Compound & Symmetry & Case & Method & Remark & Result \\
\hline
CaAuAl & Pnma & r2SCAN structure, axes b < a < c & LAK + Boltzmann transport with a constant mean free path & the same calculation in r2SCAN missed its lab check & apparent carrier concentration from the magnitude of the mean Hall coefficient at 295 K 58.3 ×10²² cm⁻³; μ$_H$(295 K) per nm of mean free path 0.0528 cm² V⁻¹ s⁻¹ \\
reaction SbOF(g) + e⁻ → SbF⁺(g) + O(g) + 2e⁻ & - & - & PBE0-D3(BJ)//ωB97X-D3(BJ) & not checked against measurements & minimum energy thermochemically required for the reaction at 0 K 13.17 eV \\
oxygen interstitial defect in a-In-Ga-O, In/Ga = 1/1 & - & peroxide configuration when the defect charge is 0, one O coordinated by Ga (2.00 Å) and In (2.16 Å), the other by three In (2.22, 2.34, 2.53 Å) & r²SCAN & a learned potential made the glass; not checked against measurements, and a related check on crystals missed; one site in one model & (0/−2) defect level above the top of the valence band 1.08 eV \\
reaction Al(CH3CH(CH2)CH3)* + H* → Al* + CH3CH(CH3)CH3* on Al-terminated Al3Ti(110) & - & - & optB88-vdW//rev-vdW-DF2 & this method puts whole depositions too far uphill & Δ$_r$E for separately adsorbed species -0.07 eV \\
amorphous SiO$_2$ surface bearing 4.1 OH groups per nm² & - & reaction [C2H3O2]* + Mo(C6H6)2 → [C2H3O2]Mo(C6H6)* + C6H6 at a full inhibitor layer of acetic acid (bound by AcOH + OH* → C2H3O2* + H2O; 3.4 per nm²), A = 1.45 nm², P = 10 Pa & transition-state theory on optB88-vdW//r2SCAN+rVV10 & not checked against measurements; a structure isn't fully relaxed; from a constrained structure, not a true saddle; one patch of a glass that a learned potential made; the slab has a lower form; with estimated vibrations & log10 γ (γ = reaction probability per collision) at 250 °C -14.0 \\
initially bare monoclinic ZrO$_2$ ($\bar{1}$11) surface at a HF coverage of 10.5 nm⁻² & - & lateral cell area of 1.33 nm² & r2SCAN+rVV10 & a rebuilt layer, which a real surface needn't reach; from a provisional projection & back-bond strength as mean ICOHP before modification, O–Zr bonds that stay intact at surface O bonding to 1 added H -4.98 eV; ICOHP_avg,after of retained O–Zr back bonds for surface O coordinated by 1 added H -4.20 eV \\
antiparallel bilayer of ZrS2 on GaSe with its upper layer shifted 1/6 of the cell's long diagonal from AbbA AcB stacking & - & sites lettered from the bottom, anions in capitals, strained to a common lattice, AbbA BaC is at 1/3 & r2SCAN+rVV10 & not checked against measurements & total energy relative to the AbbA BaC-stacked bilayer 35.12 meV per unit cell; interlayer distance between facing atomic planes 3.495 angstrom; change in electrostatic potential from the bottom vacuum to the top vacuum -100.9 mV \\
Ru(acac)2(CO) adsorbed on Ru(10-15) & - & acac: acetylacetonate & rev-vdW-DF2 & - & shortest ruthenium-ruthenium bond from adsorbate to surface 2.58 angstrom; minimum adsorbate–surface C–Ru distance 2.04 angstrom; minimum adsorbate–surface O–Ru distance 1.97 angstrom; largest C-C bond length inside the adsorbate 1.51 angstrom; maximum C–O bond distance in the adsorbate 1.35 angstrom; maximum Ru–O bond distance in the adsorbate 2.20 angstrom \\
initially bare Cu(110), after adsorbing 8.4 Cl per nm² & - & reaction Cl(g) → Cl(surface), 0.72 nm² cell & RPBE//r2SCAN+rVV10 & r2SCAN+rVV10 missed its lab check & ΔE$_r$ averaged over coverage from 0 to this value -2.77 eV \\
Nb$_3$Be$_2$ & P4/mbm & geometry optimized at the r²SCAN level & GGA-PBEsol & - & a-axis ρ₀λ figure of merit in the constant-mean-free-path approximation 10.8 ×10⁻¹⁶ Ω m²; c-axis ρ₀λ figure of merit in the constant-mean-free-path approximation 7.49 ×10⁻¹⁶ Ω m²; ρλ (constant λ, from direction-averaged σ) 9.40 ×10⁻¹⁶ Ω m² \\
single Ir adatom at an Sn-substituted B-type step of Ir(111), with every second edge atom replaced by Sn & - & - & transition-state theory on r2SCAN+rVV10 & this method missed its lab check on barriers; the search for paths was incomplete; the adatom is metastable, as it's lower once it enters or rearranges the surface; a saddle lies slightly off the traced path; the added element's arrangement is assumed & terrace diffusion hop rate per path at 25 °C 9.2e+06 s⁻¹; terrace diffusion hop rate per path at 100 °C 1.1e+08 s⁻¹; terrace diffusion hop rate per path at 250 °C 1.9e+09 s⁻¹; terrace diffusion hop rate per path at 400 °C 9.1e+09 s⁻¹ \\
reaction Ta(N(CH3)2)3* → Ta(N(CH3)2)2* + N(CH3)2* on N-terminated ε-TaN(10-11) & - & - & rev-vdW-DF2 & this method missed its lab check & transition-state energy relative to the adsorbed reactant 0.56 eV \\
BiMe3 adsorbed on hydroxylated α-Al2O3(0001), with 15.3 bridging OH per nm² & - & adsorbed as the whole molecule, 0.73 per square nanometre & r2SCAN+rVV10 & - & nearest nonbonded approach of adsorbate Bi to surface O 3.24 angstrom; largest Δr(Bi–C) upon adsorption 0.014 angstrom \\
SiMe3(OEt) adsorbed on bare monoclinic WO3(001) & - & coverage 0.92 per nm², reacted: split into SiC4H11O (on O) and CH3O (with O from the surface, unbound), 1 Si-C bond opened & rev-vdW-DF2//r2SCAN+rVV10 & not checked against measurements; electrons probably enter the slab's conduction band, so it's sensitive to the cell and method; other products may be lower & reactive adsorption energy E$_{ads}$ vs. gas-phase adsorbate (more negative = stronger binding) -1.27 eV \\
bare RuAl(110) & - & surface Al atom (bonded to 6 Ru and 4 Al, and to C of the adsorbate; level with the adsorbate-free surface's top heavy atom) beside intact adsorbed CH3, coverage 1.00 per nm² & r2SCAN ΔSCF on r2SCAN+rVV10 geometries & its lab check passed, but had no case like this; its calibration, in a metal, may not carry over & Al 2p3/2 binding energy (referenced to the Fermi level, calibrated to one measured line) 72.13 eV \\
Ti impurity at the bcc-Mo Σ11(332)[1$\bar{1}$0] STGB & - & solute replacing Mo at 3.8 Å from the GB plane, coverage of 1 atom per 0.93 nm² & r²SCAN & this method missed its lab check & ΔE$_{seg}$ (bulk Mo substitutional reference, negative = exothermic segregation) 0.12 eV \\
gaseous Al(MeCp)Me2 & - & name: dimethyl(methylcyclopentadienyl)aluminium & ωB97M-V//ωB97X-D3(BJ) & the ion is at best metastable & Al 3p contribution to the orbital occupied by the extra electron in the rearranged anion 52 %; Al 3s contribution to the orbital occupied by the extra electron in the rearranged anion 16 %; C 2p contribution to the orbital occupied by the extra electron in the rearranged anion 12 %; H 1s contribution to the orbital occupied by the extra electron in the rearranged anion 6 %; residual weight of the rearranged anion's excess-electron orbital after projection onto the occupied free-atom shells 10 %; square root of the mean-square radius of the rearranged anion's excess-electron orbital 2.5 angstrom \\
amorphous InGaZnO4 (cooled at 3 K/ps) & - & Ga atom (bonded to 4 O; 2.25 Å from the defect) at interstitial H (charge -1; as a hydroxyl; nearest metals Ga at 2.2 Å, In at 2.5 Å, Zn at 2.6 Å, Ga at 2.7 Å and Ga at 2.8 Å) & r²SCAN & such values missed their lab check; a learned potential made the glass; it may ionize in a larger cell; metals trap two of the electrons, and in HSE06 such forms are almost never as stable as charge +1; includes a lasting rearrangement of the glass & ⁷¹Ga quadrupole coupling constant (C_Q) 9.2 MHz; quadrupolar asymmetry 0.17 \\
reaction YCl$_3$(AsH$_3$)(g) + e⁻ → YCl$_2$(AsH$_3$)⁺(g) + Cl(g) + 2e⁻ & - & - & B2GP-PLYP-D3(BJ)//ωB97X-D3(BJ) & not checked against measurements & minimum energy thermochemically required for the reaction at 0 K 11.33 eV \\
NiCp2 adsorbed on bare Rh(111) & - & adsorbed as the whole molecule, 1.01 per square nanometre & r2SCAN+rVV10 & partly dissociated, with a bond stretched by over 18%; the clean slab may have lower forms & net charge of the adsorbed species by Bader partitioning -0.19 e; change in work function on adsorption (ΔΦ) -1.50 eV; adsorbate magnetic moment, Hirshfeld spin analysis, magnitude 0.55 μ_B \\
freestanding Hf$_{0.5}$Zr$_{0.5}$O$_2$ membrane with (110) faces and 8 cation layers, derived from the tetragonal P42/nmc polymorph & - & Miller indices referred to a 3.6 × 3.6 × 5.2 Å cell, alternating Hf and Zr planes, clean surface & PBEsol on r2SCAN+rVV10 geometries & not checked against measurements; it may have no barrier to the lower form; only metastable & specific surface energy (mean of both faces) 1.73 J m⁻²; E − E(bulk monoclinic P21/c) 460.0 meV per cation; unsigned vacuum potential jump ΔV$_{vac}$ between opposite faces 0.01 eV \\
Zn_4 cluster supported on a WSe$_2$ monolayer & - & no chemical reaction with the support & rev-vdW-DF2 & the same calculation in r2SCAN+rVV10 missed its lab check & energy of the heaped or upright form less the flat-lying form -0.11 eV \\
reaction Co(tmeda)Cl2* → Co(CH3N(CH2)CH2CH2N(CH3)CH3)Cl2* + H* on Al/Co-terminated CoAl(110) & - & tmeda: tetramethylethylenediamine & harmonic transition-state theory on optB88-vdW//rev-vdW-DF2 & the same calculation in rev-vdW-DF2 missed its lab check on barriers & lg(k$_{fwd}$/s⁻¹) at 200 °C 4.6; lg(k$_{fwd}$/s⁻¹) at 300 °C 5.8; lg(k$_{fwd}$/s⁻¹) at 400 °C 6.6; log10 of the reverse rate constant in s⁻¹ at 300 °C, per site at unit coverages 1.4; log10 γ at 300 °C, γ = reaction probability per gas-surface collision 0.0 \\
RhSi & Pnma & (201) surface, outer planes as cut: Si/Si/Rh/RhSi at depths of 0.0/0.4/0.7/1.0 Å, axes: 5.6 × 3.1 × 6.4 Å & optB88-vdW//rev-vdW-DF2 & not checked against measurements & vacuum work function 5.07 eV \\
a single Co adatom on monolayer 1T-HfS2 & - & unreacted with the surface & r2SCAN+rVV10 & this method missed its lab check & E$_b$ = E$_{slab}$ + E$_{atom}$ − E$_{slab}$+atom 3.54 eV \\
GaN capped with Si$_3$N$_4$ on its polar surfaces & - & Si atom (bonded to 2 N at 1.80 to 1.98 Å and 1 Si at 2.34 Å; 1.4 Å from the defect's centre; 4.2 Å into the amorphous Si3N4 from the interface at the Ga face (0001) of GaN) at an N vacancy (charge -1; 5.1 Å into the amorphous Si3N4 from the interface at the Ga face (0001) of GaN) in a stack & HSE & one small model of the interface; includes a wider rearrangement of the stack & IAO partial charge on Si in the ground state 0.22 e \\
amorphous In-Ga-Zn oxide (In:Ga:Zn = 2:1:2) & - & O atom (bonded to 1 In, 2 Ga and 1 Zn; to 1 In and 2 Ga without the defect; 2.94 Å from the defect) at an O vacancy holding one H (charge +1; as H on metal; the missing O was bonded to 1 In and 2 Ga; nearest metals Ga at 2.1 Å, Ga at 2.4 Å, In at 2.7 Å, Zn at 3.2 Å and Zn at 3.2 Å) & r²SCAN & such values missed their lab check; a learned potential made the glass & nuclear quadrupole coupling constant C_Q of ¹⁷O 2.65 MHz; quadrupolar asymmetry 0.45 \\
gaseous PH(NMe2) & - & name: (dimethylamido)hydridophosphorus & binary-encounter-Bethe (BEB) theory on Hartree-Fock orbitals with an ωB97M-V threshold & not checked against measurements & σ$_{ion}$ (total, electron impact, 50 eV) 11.2 Å²; σ$_{ion}$ (total, electron impact, 70 eV) 11.7 Å²; σ$_{ion}$ (total, electron impact, 100 eV) 11.2 Å²; σ$_{ion}$ (total, electron impact, 200 eV) 8.73 Å²; σ$_{ion}$ (total, electron impact, 500 eV) 5.03 Å²; σ$_{ion}$ (total, electron impact, 1000 eV) 3.03 Å² \\
gaseous SiCl4(NHMe2) & - & name: tetrachloro(dimethylamine)silicon & PBE0-D3(BJ)//ωB97X-D3(BJ) & not checked against measurements & vertical ionization potential 9.98 eV; ionization energy (adiabatic, cation in loosely held pieces) 7.85 eV; AEA 0.86 eV; VDE of the anion 2.28 eV \\
SiCl$_4$ adsorbed on the Si-terminated TaSi$_2$(10$\bar{1}$2) surface & - & - & rev-vdW-DF2 & - & maximum Cl–Si bond distance in the adsorbate 2.04 angstrom \\
amorphous In-Ga-Zn oxide (In:Ga:Zn = 2:3:1) & - & O atom (bonded to 3 In and 1 Ga; 2.49 Å from the defect) at interstitial H (charge -1; as H on metal; nearest metals In at 1.8 Å, In at 2.1 Å, Ga at 2.9 Å, In at 3.0 Å and Ga at 3.4 Å) & r²SCAN & such values missed their lab check; a learned potential made the glass; usually not the lowest form at this charge & nuclear quadrupole coupling constant C_Q of ¹⁷O -2.48 MHz; quadrupolar asymmetry 0.51 \\
amorphous gallium zinc oxide with an atomic Ga:Zn ratio of 1:2 & - & O atom (bonded to 1 Ga and 2 Zn; 2.76 Å from the defect) at interstitial H (charge -1; as H on metal; nearest metals Zn at 1.7 Å, Zn at 1.7 Å, Zn at 2.8 Å, Ga at 2.8 Å and Zn at 3.1 Å) & LAK on r2SCAN geometries & such values missed their lab check; a learned potential made the glass; usually not the lowest form at this charge; the sign means little, as η is near 1 & nuclear quadrupole coupling constant C_Q of ¹⁷O 3.60 MHz \\